Calculated properties

Calculations on Pd<sub>Si</sub> in cubic NiSi<sub>2</sub> (nickel disilicide) [Fm-3m, cubic] (element-rich limits at μ<sub>i</sub> = μ<sub>i</sub>(pure element) or where a vacancy formation energy reaches zero, other compounds neglected) with PBEsol on r2SCAN geometries (remark: not checked against measurements; may not be converged with the cell's size) yield a solution energy (Ni-rich, Pd from bulk Pd) of -1.59 eV and a solution energy (Si-rich, Pd from bulk Pd) of -0.91 eV.
With optB86b-vdW on r2SCAN geometries, we obtain for Mn substituting for C in orthorhombic dimolybdenum carbide (Mo<sub>2</sub>C) [Pbcn] (chemical-potential range limited by precipitation of the pure elements or by vacancies forming spontaneously, without other compounds as competing phases) (remark: not checked against measurements) a solution energy (Mo-rich, Mn from bulk Mn) of 3.68 eV and a solution energy (C-rich, Mn from bulk Mn) of 4.24 eV.
With DD-PBE0 on r2SCAN geometries, we obtain for one additional W atom in normal-density a-SiO<sub>2</sub> (bond-switching model) (q = +2, E<sub>F</sub> = E<sub>g</sub>/2 above the VBM, average of the lowest-energy sites of all cells) (remark: not checked against measurements; the glass is a bond-switching model) a solution energy (against a free W atom) of -2.05 eV.
With DD-PBE0 on r2SCAN geometries, we obtain for Rh interstitial in a-Si<sub>2</sub>N<sub>2</sub>O (q = +2, E<sub>F</sub> = E<sub>g</sub>/2 above the VBM, average of the lowest-energy sites of all cells) (remark: not checked against measurements; a learned potential made the glass; the guest binds to a flaw of the glass in some cells) a solution energy (against a free Rh atom) of -0.29 eV.
Calculations on In on Zr's site in ZrN [Fm-3m] (rich limits set by the pure elements or spontaneous vacancies, ignoring other compounds) with r2SCAN (remark: not checked against measurements) yield a solution energy (Zr-rich, In from bulk In) of 4.68 eV and a solution energy (N-rich, In from bulk In) of 2.46 eV.
With PBEsol on r2SCAN geometries, we obtain for Ni<sub>Si</sub> in orthorhombic ZrSi<sub>2</sub> (zirconium disilicide) [Cmcm, orthorhombic] (most stable of the symmetry-inequivalent sites, chemical-potential limits from the pure elements or the onset of spontaneous vacancies, other compounds neglected) (remark: not checked against measurements) a solution energy (Zr-rich, Ni from bulk Ni) of -1.07 eV and a solution energy (Si-rich, Ni from bulk Ni) of 0.07 eV.
With r2SCAN+rVV10 on rescaled r2SCAN geometries, we obtain for the bound P–vacancy pair, with the vacancy on the Ir site, in tetragonal IrO<sub>2</sub> (iridium oxide) [P4<sub>2</sub>/mnm, tetragonal] (P coordination: 6 O, incl. E<sub>f</sub>(V_Ir) vs. elemental Ir, P source: P2 gas) (remark: not checked against measurements) a solution energy (without zero-point energy) of -3.20 eV and a solution energy (with zero-point energy from r2SCAN) of -3.15 eV.
Calculations on an interstitial Zr atom in amorphous hydrogenated silicon nitride, a-SiN:H, containing 20 at.% H (q = +4, E<sub>F</sub> = E<sub>g</sub>/2 above the VBM, average of the lowest-energy sites of all cells) with HSE06 on r2SCAN geometries (remark: not checked against measurements; the glass is a bond-switching model) yield a solution energy (against a free Zr atom) of -2.14 eV.
Calculations on one Kr atom in amorphous Y<sub>2</sub>Si<sub>2</sub>O<sub>7</sub> network (lowest-energy site in one cell, centered 2 Å from the nearest atom of the pristine glass, shortest contact Kr–O 2.89 Å) with PBE0-D3(BJ) on r2SCAN+rVV10 geometries (remark: not checked against measurements; a learned potential made the glass; bonds of the glass change) yield a solution energy (from the free gas, negative if bound) of 1.20 eV.
With RPBE on r2SCAN geometries, we obtain for Zn<sub>i</sub> in trigonal W<sub>2</sub>C (ditungsten carbide) [P-31m, trigonal] (remark: not checked against measurements) a solution energy (against bulk Zn) of 4.36 eV.
With PBEsol on r2SCAN geometries, we obtain for Cd<sub>Ni</sub> in orthorhombic NiSi (nickel monosilicide) [Pnma, orthorhombic] (element-rich limits at μ<sub>i</sub> = μ<sub>i</sub>(pure element) or where a vacancy formation energy reaches zero, other compounds neglected) (remark: not checked against measurements) a solution energy (Ni-rich, Cd from bulk Cd) of 3.51 eV and a solution energy (Si-rich, Cd from bulk Cd) of 2.33 eV.
Calculations on O trapped at a vacancy of Al in Ti2AlN [P63/mmc] (O next to 3 Ti, including the vacancy's formation, O taken from H2O with release of H2, removed Al referred to the pure element) with PBEsol on rescaled r2SCAN geometries (remark: not checked against measurements) yield a solution energy (without zero-point energy) of 1.55 eV and a solution energy (with zero-point energy from r2SCAN) of 1.33 eV.
Calculations on Sn<sub>P</sub> in hexagonal MoP (molybdenum phosphide) [P-6m2, hexagonal] (element-rich limits at μ<sub>i</sub> = μ<sub>i</sub>(pure element) or where a vacancy formation energy reaches zero, other compounds neglected) with r2SCAN (remark: not checked against measurements) yield a solution energy (Mo-rich, Sn from bulk Sn) of 1.74 eV and a solution energy (P-rich, Sn from bulk Sn) of 3.15 eV.
Calculations on Sb on Ti's site in Ti5Si3 [P63/mcm] (the lowest of the inequivalent sites) with PBEsol on r2SCAN geometries (remark: not checked against measurements) yield a solution energy (against bulk Sb and bulk Ti) of 2.52 eV.
With optB86b-vdW on r2SCAN geometries, we obtain for Ga<sub>Ta</sub> in cubic TaC (tantalum carbide) [Fm-3m, cubic] (remark: not checked against measurements) a solution energy (against bulk Ga and bulk Ta) of 3.88 eV.
Calculations on Ni<sub>Nb</sub> in hexagonal NbSi<sub>2</sub> (niobium disilicide) [P6<sub>2</sub>22, hexagonal] (element-rich limits at μ<sub>i</sub> = μ<sub>i</sub>(pure element) or where a vacancy formation energy reaches zero, other compounds neglected) with r2SCAN (remark: not checked against measurements) yield a solution energy (Nb-rich, Ni from bulk Ni) of 2.66 eV and a solution energy (Si-rich, Ni from bulk Ni) of 1.05 eV.